First-principles data

compound, symmetry, theory, result
tetragonal K2MgSnTe4, I-42m, DFT-r2SCAN, net spin moment 0.00 Bohr magnetons per atom
tetragonal SrZnBi2(100) surface, I4/mmm, DFT-PBEsol, γ_surf 0.54 J m-2